the first intermediate in the aqueous cleavage of the Si-H bond of Si(SiH3)2(OH)-H (a cluster model of silicon) by OH⁻ with N(CH3)4⁺ (3 further explicit waters, etchant at 1 mol/L, its parts already together, associative path; at this point: adduct) was studied in B3LYP-D4/C-PCM, where its Si-H distance (bond to the leaving group) equals 1.484 Å.
Within HSE, the Se_Sb defect in indium antimonide-I (remark: a further charge may be stable; this method missed its lab check) is found to have a highest stable charge of 1 e and a lowest stable charge of 0.00 e.
Within r²SCAN, interstitial H (charge +1) in amorphous In-Ga-Zn oxide (In:Ga:Zn = 3:2:1) (remark: not checked against measurements; a learned potential made the glass; with the core hole its sign may differ; some sites include a lasting rearrangement of the glass) is found to have a scatter (1σ) of the initial-state O 1s binding-energy shift (among 32 sites, each averaged over the O other than a hydroxyl's within 4 Å of the defect, relative to the same atoms without it) of 0.06 eV.
Within rev-vdW-DF2, the step H2* + Cl* → HCl* + H* on Ir(111) with a preadsorbed Cl coverage of 7.8 nm⁻² (slab cell with a surface area of 1.03 nm²) (remark: this method missed its lab check on clean surfaces' barriers; the layer rearranges into a higher form than its reference, and a lower one may exist; the search may have missed a lower arrangement of the layer) is found to have an activation barrier from the separately adsorbed reactants of 0.39 eV and a reverse activation barrier from the separately adsorbed products of 0.52 eV.
A Ru atom (in a molecule with no bond to the surface; bonded to 10 C) of intact adsorbed RuCp2 on amorphous InGaZnO4 with a surface OH density of 6.9 nm⁻² (areal coverage of 0.86 per square nanometer) was studied in r²SCAN ΔSCF on r²SCAN+rVV10 geometries (remark: its lab check passed, but had no case like this; one small patch, and a learned potential made the glass; the surface is metastable, as it has a lower form; its calibration, in a metal, may not carry over; less sure for a transition metal in a compound), where its core-level Ru 3d5/2 binding energy (from the vacuum level of the adsorbate-free surface, calibrated to one measured line) equals 285.36 eV.
Within PBEsol ΔSCF on r²SCAN+rVV10 geometries, a Zn atom (in C2H5Zn; bonded to C, and to 2 O of the surface) of reacted ZnEt2 (split into C2H5Zn (on O) and C2H5 (on Zn)) on hydroxylated wurtzite ZnO(0001) (5.6 bridging OH/nm²) (areal coverage of 0.92 per square nanometer) (remark: its lab check passed, but had no case like this; the slab has an unscreened polarization field; the slab's own field lowers the top's lines by roughly 0.2 eV against the substrate's; other products may be lower) is found to have a core-level Zn 2p3/2 binding-energy shift (relative to the substrate's own line) of 0.72 eV.
Within DD-PBE0 on HSE06 geometries, Ta on Hf's site next to interstitial N in monoclinic HfO2 (P21/c) (charge +1, spin 1/2, about C1 symmetry, nucleus: Ta with 7 O at 2.00 to 2.27 Å and 1 N at 2.10 Å, part of the defect, 2.1 Å from the atom with the most spin) (remark: transition-metal guests' couplings missed their lab check; this charge is never the stable one; the PAW potential made test molecules' isotropic parts too large; the isotropic part lacks core polarization) is found to have an isotropic ¹⁸¹Ta hyperfine coupling a of -31.3 MHz.
Within ωB97M-V/C-PCM//B3LYP-D4, the aqueous cleavage of the Si-Si bond of SiH3-SiH3 (a cluster model of silicon) by F⁻ (2 further explicit waters, etchant at 1 mol/L, associative path) (remark: this method missed its lab check; no saddle was found, so a constrained structure stands in for it) is found to have a Gibbs energy of the third transition state relative to the separated reactants (Si-O forms, 25 °C) of 67.0 kJ/mol.
An ordered monolayer of the amine C12H27N (R-NH2 → RNH2*, R = dodecyl) on clean ruthenium (10-10) surface (4.36 molecules/nm², 1 per cell) was studied in optB88-vdW on rev-vdW-DF2 geometries (remark: this kind of calculation missed its lab check; such changes were mostly too negative; noisy by about 0.05 eV), where its change in work function on coating equals -2.86 eV.
Within GGA-PBEsol, HfO2 (polar orthorhombic Pca2₁) doped with Be on 3.12% of the cation sublattice and charge-balanced by vacancies on 1.56% of O sites ((111) film biaxially strained by +2%, one Hf31BeO63 SQS, P reversal in 32 f.u., lowest path found, path unconstrained) (remark: not checked against measurements) is found to have a switching barrier of 33.2 meV per formula unit.
Within r²SCAN molecular dynamics, one impact of a neutral 50 eV Ar atom on rearranged form of amorphous SiO2 with F (incident along the normal, aimed at a point 0.1 Å from the highest Si atom, on a line that passes 0.89 Å from F 0.8 Å above the top and 0.10 Å from Si 0.4 Å below the top, slab at 0 K, depths below the host's highest atom, negative above it) (remark: one trajectory, not a mean; a learned potential made the glass) is found to have a distance from the projectile to its nearest atom (at 0.8 fs) of 3.25 Å, a distance from the projectile to its nearest atom (at 5 fs) of 2.63 Å, a distance from the projectile to its nearest atom (at 9.2 fs) of 2.04 Å, a distance from the projectile to its nearest atom (at 13.6 fs) of 1.57 Å, a distance from the projectile to its nearest atom (at 18.7 fs) of 1.63 Å and a distance from the projectile to its nearest atom (at 24.7 fs) of 1.54 Å.
GaN (F-43m) (in tension along [110], other stresses relaxed) was studied in r²SCAN, where its true tensile stress (at 1% tensile strain) equals 2.91 GPa, its true tensile stress (at 2.5% tensile strain) equals 7.01 GPa, its true tensile stress (at 5% tensile strain) equals 13.0 GPa, its true tensile stress (at 7.5% tensile strain) equals 18.3 GPa, its true tensile stress (at 10% tensile strain) equals 22.7 GPa and its true tensile stress (at 12.5% tensile strain) equals 26.4 GPa.
Within PBE0-D3(BJ) on r²SCAN+rVV10 geometries, the reaction Ta-N + HBr → Ta-Br + H-N of one molecule with one Ta-N bond in Ta3N5 in non-crystalline form (one bond selected for low E_TS, r = 2.06 Å, CN(attacked Ta) = 6 N, CN(leaving N) = 3 Ta, θ(Ta–N–Ta) = 103° and 119° relative to the bond) (remark: a learned potential made the glass) is found to have a computed gap of the cell at Γ (before the molecule comes) of 3.05 eV.
Within rev-vdW-DF2, the reaction Ti(CH3CH(CH2)O)(CH3CH(CH3)O)3* → Ti(CH3CH(CH3)O)3* + CH3CH(CH2)O* on Si/Ti-terminated C54-TiSi2(131) (axes a < b < c) (remark: this method puts whole depositions too far uphill) is found to have a reaction energy (each species adsorbed separately) of -1.42 eV.
Within r²SCAN, the (v_Ge + Hf_Ge) complex in α-quartz germanium dioxide (P3121, No. 152) (most stable geometry for each charge state) (remark: not checked against measurements) is found to have a lowest principal value of the elastic dipole (positive if it expands the crystal) (charge 0) of -11.3 eV, a middle principal value of the elastic dipole (positive if it expands the crystal) (charge 0) of -3.4 eV and a highest principal value of the elastic dipole (positive if it expands the crystal) (charge 0) of 5.7 eV.
titanium aluminide (P4/mmm, No. 123) (L1₀ lattice, sheared in the [11-2] direction on the (111) plane, remaining stresses relaxed) was studied in r²SCAN (remark: run without spin, though a magnetic state lies lower at the highest stress; past the first instability in r2SCAN), where its stiffness of the softest long-wavelength acoustic wave (at 14% shear strain) equals 21.0 GPa and its stiffness of the softest long-wavelength acoustic wave (at 17.5% shear strain) equals 12.0 GPa.
Within PBEsol on HSE06 geometries, the Sc_Si defect in sinoite (disilicon dinitride oxide) (charge +1, spin 1, about C1 symmetry, nucleus: Si with 1 O at 1.61 Å and 3 N at 1.71 to 1.76 Å, 1.76 Å from the atom with the most spin) is found to have a net spin on the atom (in its Voronoi cell) of 0.002 electrons.
Within HSE, N_O defect near the interface between amorphous Al2O3 and the amorphous InGaZn4O7 beneath it (6.4 Å from interface 1 in a-InGaZn4O7, coordinated by 1 Ga, 1 In and 2 Zn) (remark: one site in one model; a metastable level; includes a wider rearrangement of the stack; not converged with the cell's size; this method missed its lab check) is found to have a transition level above valence band of amorphous Al2O3 (+3/+2) of 0.88 eV and a transition level below conduction band of amorphous Al2O3 (+3/+2) of 4.56 eV.
The (v_F + v_F) complex in fluorite calcium fluoride (most stable geometry for each charge state) was studied in DD-r²SCAN (remark: not checked against measurements), where its relaxation volume (charge 0) equals 2.9 Å³, its slope of the formation energy with tensile biaxial strain in the (001) plane (charge 0, minimum over orientations) equals -46 meV/%, its slope of the formation energy with tensile biaxial strain in the (001) plane (charge 0, maximum over orientations) equals -14 meV/%, its slope of the formation energy with tensile strain under uniaxial stress along [110] (charge 0, minimum over orientations) equals -22 meV/% and its slope of the formation energy with tensile strain under uniaxial stress along [110] (charge 0, maximum over orientations) equals -4 meV/%.
Within LAK on r²SCAN geometries, an O atom (bonded to 2 In and 2 Ga; 3.69 Å from the defect) at interstitial H (charge -1; as a hydroxyl; nearest metals Ga at 2.2 Å, Ga at 2.7 Å, Ga at 2.7 Å, Ga at 2.8 Å and In at 3.0 Å) in amorphous mixed oxide of indium, gallium and zinc in the atomic proportions 1:4:1 (remark: such values missed their lab check; a learned potential made the glass; metals trap two of the electrons, and in HSE06 such forms are almost never as stable as charge +1; includes a lasting rearrangement of the glass) is found to have a quadrupole coupling C_Q of ¹⁷O of 4.07 MHz.
Within r²SCAN, a near-interface O vacancy with incorporated H in the Si4O5N2/Si(001) stack (at a depth of 0.6 Å in the Si from interface 2) (remark: one site in one model; shallow levels aren't counted; a nearby site is lower; a lower state of another sort isn't counted) is found to have a stable charge with the Fermi level at the VBM of Si of 1 e and a stable charge with the Fermi level at the CBM of Si of 0.00 e.
Mg on Sn's site in rutile SnO2 (P42/mnm) (charge -1, 1 unpaired electron, no free-carrier scattering, 1e20 defects/cm³, averaged over directions) was studied in r²SCAN + T-matrix and Boltzmann transport (remark: this method missed its lab check on dopants that give free carriers; the defect's scattering is probably a little low; leaves out scattering by the defect's spin or reorientation; the change in the bonds probably reaches beyond the atoms calculated; sensitive to a small gap between the defect's levels), where its lattice thermal conductivity at 300 K (free paths limited by boundaries to 20 nm) equals 9.64 W/(m K), its lattice thermal conductivity at 300 K (free paths limited by boundaries to 100 nm) equals 16.5 W/(m K) and its lattice thermal conductivity at 300 K (free paths limited by boundaries to 1000 nm) equals 25.1 W/(m K).
The (Si_Ge + N_Ge) complex in alpha-germanium (at the measured lattice, charge 0, spin 1/2, about Cs symmetry, nucleus: Ge with 4 Ge at 2.45 Å, 4.0 Å from the atom with the most spin, mean of 2 alike) was studied in r²SCAN on HSE06 geometries (remark: the isotropic part lacks core polarization), where its isotropic ⁷³Ge hyperfine coupling a equals -13.3 MHz and its axial ⁷³Ge hyperfine coupling b (A∥ = a + 2b) equals -2.09 MHz.
Within harmonic transition-state theory on rev-vdW-DF2, *MoCl4 + *SiCl3 → *MoCl3 + *SiCl4 on Si-terminated Mo5Si3(110) (remark: this method missed its lab check on barriers; close to its periodic image, so may depend on the cell's size; the barrier may be far too high, as the path may not begin at the reactant's lowest pose; the path's real top is probably higher; only an estimate, as no saddle converged) is found to have a log10 of the backward rate constant in s⁻¹ (300 °C, per site at unit coverages) of -2.2.
the gas-phase ligand exchange Ti(CH3)2Cp2 + AlCl3 → Ti(CH3)Cp2Cl + Al(CH3)Cl2 was studied in r²SCAN-D4//ωB97X-D3(BJ) (remark: not checked against measurements; the saddle lies below the separated products), where its activation enthalpy at 298 K (from separated reactants, singlet path) equals -62.8 kJ/mol.
Within HSE06 on r²SCAN geometries, a Zn atom (bonded to 4 O; 3.55 Å from the defect) at an O vacancy holding one H (charge +1; as H on metal; the missing O was bonded to 3 In; nearest metals In at 2.1 Å, In at 2.2 Å, In at 2.6 Å, Ga at 2.7 Å and Ga at 3.2 Å) in amorphous In-Ga-Zn oxide (In:Ga:Zn = 2:1:3) (remark: such values missed their lab check; a learned potential made the glass) is found to have a quadrupole coupling C_Q of ⁶⁷Zn of 27.3 MHz.
Hf0.5Zr0.5O2 (polar orthorhombic Pca2₁) doped with Lu on 6.25% of the cation sublattice and charge-balanced by vacancies on 1.56% of O sites (biaxially strained (0%) (001) film, single Hf15Zr15Lu2O63 SQS, coherent polarization reversal by exchange of the polar and nonpolar spacer layers) was studied in GGA-PBEsol (remark: not checked against measurements), where its switching barrier equals 49.3 meV per formula unit, its energy of the reversed state relative to the start, with the dopants left in place equals 14.8 meV per formula unit and its spontaneous polarization (half the charge switched along c) equals 49.8 μC/cm².
An In atom (bonded to 5 O; 3.83 Å from the defect) at an O vacancy with one H 2.5 Å away (charge -1; as H on metal; the missing O was bonded to 2 In and 1 Ga; the metals nearest to the vacant site are In at 1.4 Å, Ga at 1.6 Å, In at 2.2 Å, In at 3.2 Å and In at 3.5 Å) in amorphous mixed oxide of indium, gallium and zinc in the atomic proportions 10:1:1 was studied in r²SCAN (remark: not checked against measurements; a learned potential made the glass; metals trap two of the electrons, and in HSE06 such forms are almost never as stable as charge +1; without the cell's charged background, about 0.2 eV higher per unit of positive charge; with the core hole its sign may differ), where its initial-state In 1s binding-energy shift (relative to its element's mean in the defect-free film) equals 0.12 eV and its initial-state In 1s binding-energy shift (relative to the same atom without the defect) equals -0.07 eV.
Within ωB97M-V//r²SCAN+rVV10, the reaction Al(tfac)* + F* + Htfac(g) → Al(tfac)2* + HF(g) (tfac = trifluoroacetylacetonate) at a top Al atom (originally bonded to 5 F) on five-coordinate site of α-AlF3(01-12) (1.92 nm² slab cell) (remark: not checked against measurements; a state may be metastable) is found to have a reaction energy of the ligand's uptake of 0.59 eV.
Within HSE, the Ga_Cd defect in ordered Mg0.75Cd0.25Te (P-43m, No. 215) (ordered alloy) is found to have a distance from the Ga atom to its nearest neighbour, Te (charge +1) of 2.65 Å and a displacement of the Ga atom from the lattice site (charge +1) of 0.01 Å.
Within r²SCAN+rVV10, diamond(111), with one H on each top C atom, after adsorbing 18.3 O per nm² (0.88 nm² slab cell) (remark: from a provisional projection) is found to have a mean O-C ICOHP (added O bonded to 1 C and 1 H) of -12.00 eV, a mean O-C bond order ICOBI (added O bonded to 1 C and 1 H) of 0.96, a mean O-H ICOHP (added O bonded to 1 C and 1 H) of -8.98 eV and a mean O-H bond order ICOBI (added O bonded to 1 C and 1 H) of 0.67.
A surface W atom (bonded to 10 W, and to C of the adsorbate; 0.1 Å above the adsorbate-free surface's top heavy atom; one of 2 alike) beside intact adsorbed CoCp(CO)2 on bare W(110) surface (areal coverage of 0.88 per square nanometer) was studied in r²SCAN+rVV10 (remark: at best metastable, as a reacted form is lower), where its shortest bond length W-W equals 2.72 Å, its longest bond length W-W equals 3.23 Å and its bond length W-C (to the adsorbate) equals 2.25 Å.